DFT results

Crystal; Case; Theory; Remark; Result
clean C54-TiSi2(001); "surface Ti atom (bonded to H and 7 Si, and to C and Ga of the adsorbate; level with the adsorbate-free surface's top heavy atom) beside reacted GaMe3 (split into C2H6Ga (on Si and Ti) and CH3 (on Si and Ti)), coverage 0.64 × 10¹⁴ cm⁻²"; PBEsol ΔSCF on r2SCAN+rVV10 geometries; "its lab check passed, but had no case like this; the thin slab distorts; the surface is metastable, as it has a lower form; other products may be lower"; EB(Ti 2p3/2) − EB(substrate Ti 2p3/2) 0.46 eV
bare, unpassivated (100) TiN; "surface Ti atom (bonded to 5 N, and to Pt of the adsorbate; 0.2 Å above the adsorbate-free surface's top heavy atom) beside intact adsorbed Pt(MeCp)Me3, coverage 0.86 × 10¹⁴ cm⁻²"; PBEsol ΔSCF on r2SCAN+rVV10 geometries; "its lab check passed, but had no case like this; partly dissociated, with a bond stretched by over 18%"; EB(Ti 2p3/2) − EB(substrate Ti 2p3/2) 0.60 eV
amorphous InGaZnO4 with 6.9 OH per nm²; Ti atom (bonded to 4 Cl, and to O of the surface) of intact adsorbed TiCl4, coverage 0.86 per nm²; HSE06 ΔSCF on r2SCAN+rVV10 geometries; "not checked against measurements; one small patch, and a learned potential made the glass; the surface is metastable, as it has a lower form; a bond of the surface opens; less sure, as electrons probably drifted into a level that the hole pulls down; less sure for a transition metal in a compound"; Ti 2p3/2 binding energy shift relative to Ti bonded to 4 Cl in gas-phase TiCl4 -2.32 eV
bare, unpassivated (100) MgO; Ti atom (bonded to 4 N, and to O of the surface) of intact adsorbed Ti(NMe2)4, coverage 0.71 × 10¹⁴ cm⁻²; PBEsol ΔSCF on r2SCAN+rVV10 geometries; "not checked against measurements; less sure for a transition metal in a compound"; core-level Ti 2p3/2 binding-energy shift (relative to Ti bonded to 4 N in gaseous Ti(NMe2)4) 0.08 eV
gaseous tetrakis(tert-butoxo)titanium (Ti(OtBu)4); Ti atom (bonded to 4 O), gas phase, single molecule; PBEsol ΔSCF on r2SCAN+rVV10 geometries; less sure for a transition metal in a compound; Ti 2p3/2 binding energy shift relative to Ti bonded to 4 Cl in gas-phase TiCl4 -2.71 eV
Ru(0001), with a quarter layer of O in hcp hollows (2×2); Ti atom (bonded to 4 N, and to O of the surface) of intact adsorbed Ti(NMe2)4, coverage 0.99 per nm²; r2SCAN ΔSCF on r2SCAN+rVV10 geometries; "not checked against measurements; less sure for a transition metal in a compound"; "core-level Ti 2p3/2 binding-energy shift (relative to Ti bonded to 4 N in gaseous Ti(NMe2)4, after adding the adsorbate-free surface's work function) 0.10 eV; initial-state part of the Ti 2p3/2 shift (relative to Ti bonded to 4 N in gaseous Ti(NMe2)4, after adding the adsorbate-free surface's work function) 2.75 eV; final-state (screening) part of the Ti 2p3/2 shift (relative to Ti bonded to 4 N in gaseous Ti(NMe2)4, after adding the adsorbate-free surface's work function) -2.65 eV"
bare AlN(10-10); Ti atom (bonded to 4 Cl, and to 2 N of the surface) of intact adsorbed TiCl4, coverage 1.08 per nm²; r2SCAN ΔSCF on r2SCAN+rVV10 geometries; "not checked against measurements; partly dissociated, with a bond stretched by over 18%; less sure, as electrons probably drifted into a level that the hole pulls down; less sure for a transition metal in a compound"; "Ti 2p3/2 binding energy shift relative to Ti bonded to 4 Cl in gas-phase TiCl4 -2.73 eV; final-state term of ΔBE(Ti 2p3/2) vs. gas-phase TiCl4 (reference Ti bonded to 4 Cl) -2.30 eV"
pristine surface of amorphous Al2O3; "Ti atom (in Cl3Ti; bonded to 3 Cl, and to 2 O of the surface) of reacted TiCl4 (split into Cl3Ti (on Al and O) and Cl (on Al)), coverage 0.90 × 10¹⁴ cm⁻²"; r2SCAN ΔSCF on r2SCAN+rVV10 geometries; "not checked against measurements; one small patch, and a learned potential made the glass; other products may be lower; less sure, as electrons probably drifted into a level that the hole pulls down; less sure for a transition metal in a compound"; "Ti 2p3/2 binding energy shift relative to Ti bonded to 4 Cl in gas-phase TiCl4 -0.75 eV; final-state term of ΔBE(Ti 2p3/2) vs. gas-phase TiCl4 (reference Ti bonded to 4 Cl) -1.15 eV"
bare, unpassivated (110) RuAl; Ti atom (bonded to 4 Cl, and to Ru of the surface) of intact adsorbed TiCl4, coverage 1.00 × 10¹⁴ cm⁻²; PBEsol ΔSCF on r2SCAN+rVV10 geometries; "not checked against measurements; partly dissociated, with a bond stretched by over 18%; at best metastable, as a reacted form is lower; less sure for a transition metal in a compound"; XPS chemical shift of Ti 2p3/2 vs. Ti bonded to 4 Cl in TiCl4(g) (adsorbate-free surface work function added) -5.11 eV
bare anatase TiO2(101); "surface Ti atom (bonded to 4 O, and to F of the adsorbate; 0.8 Å below the adsorbate-free surface's top heavy atom) beside reacted MoF6 (split into F5Mo (on O and Ti) and F (on Ti)), coverage 0.86 per nm²"; r2SCAN ΔSCF on r2SCAN+rVV10 geometries; "its lab check passed, but had no case like this; other products may be lower; less sure, as electrons probably drifted into a level that the hole pulls down; less sure for a transition metal in a compound"; "EB(Ti 2p3/2) − EB(substrate Ti 2p3/2) 0.15 eV; screening component of the substrate-referenced titanium 2p3/2 binding-energy shift 0.38 eV"
bare Mo(110); "Ti atom (in Cl3Ti; bonded to 3 Cl, and to 3 Mo of the surface) of the adsorbed product of the step TiCl4 → TiCl3* + Cl*, coverage 0.89 per nm²"; RPBE ΔSCF on r2SCAN+rVV10 geometries; "not checked against measurements; the product may have lower forms; less sure for a transition metal in a compound"; XPS chemical shift of Ti 2p3/2 vs. Ti bonded to 4 Cl in TiCl4(g) (adsorbate-free surface work function added) -6.04 eV
gaseous dichlorobis(cyclopentadienyl)titanium (TiCp2Cl2); Ti atom (bonded to 2 Cl and 10 C), isolated molecule; HSE06 ΔSCF on r2SCAN+rVV10 geometries; less sure for a transition metal in a compound; Ti 2p3/2 binding energy shift relative to Ti bonded to 4 Cl in gas-phase TiCl4 -2.77 eV
clean NiSi(010) slab (Miller indices referred to the Pnma cell with b shortest); Ti atom (bonded to 4 Cl, and to Si of the surface) of intact adsorbed TiCl4, coverage 0.89 × 10¹⁴ cm⁻²; r2SCAN ΔSCF on r2SCAN+rVV10 geometries; "not checked against measurements; the thin slab distorts; the surface is metastable, as it has a lower form; may be in another magnetic state; at best metastable, as a reacted form is lower; less sure for a transition metal in a compound"; "XPS chemical shift of Ti 2p3/2 vs. Ti bonded to 4 Cl in TiCl4(g) (adsorbate-free surface work function added) -6.56 eV; titanium 2p3/2 chemical shift (initial-state part, relative to titanium bonded to 4 Cl in TiCl4 vapour, after adding the work function of the surface without adsorbates) -1.07 eV; final-state (FS) term of the Ti 2p3/2 CLS (ref. Ti bound to 4 Cl in TiCl4 gas, adsorbate-free surface WF added) -5.49 eV"
H-terminated Si(100)-(2×1) (one H per dimer atom); "Ti atom (in C6H18N3Ti; bonded to 3 N, and to Si of the surface) of the adsorbed product of the step Si-H* + Ti(NMe2)4 → Si-Ti(NMe2)3* + HNMe2, coverage 0.85 × 10¹⁴ cm⁻²"; HSE06 ΔSCF on r2SCAN+rVV10 geometries; "not checked against measurements; the product may have lower forms; less sure for a transition metal in a compound"; core-level Ti 2p3/2 binding-energy shift (relative to Ti bonded to 4 N in gaseous Ti(NMe2)4) -0.44 eV
Si3N4(0001) (β phase, NH2: 6.0 nm⁻², NH: 6.0 nm⁻²); Ti atom (bonded to 4 I, and to N of the surface) of intact adsorbed TiI4, coverage 0.67 × 10¹⁴ cm⁻²; HSE06 ΔSCF on r2SCAN+rVV10 geometries; "not checked against measurements; a bond of the surface opens; less sure, as electrons probably drifted into a level that the hole pulls down; less sure for a transition metal in a compound"; core-level Ti 2p3/2 binding-energy shift (relative to Ti bonded to 4 I in gaseous titanium tetraiodide) -2.95 eV
amorphous SiO2 surface at a coverage of 4.1 OH per nm²; Ti atom (bonded to 4 F, and to 2 O of the surface) of intact adsorbed TiF4, coverage 0.69 × 10¹⁴ cm⁻²; PBEsol ΔSCF on r2SCAN+rVV10 geometries; "not checked against measurements; one small patch, and a learned potential made the glass; the surface is metastable, as it has a lower form; less sure, as electrons probably drifted into a level that the hole pulls down; less sure for a transition metal in a compound"; Ti 2p3/2 binding energy shift relative to Ti bonded to 4 F in gas-phase TiF4 -1.94 eV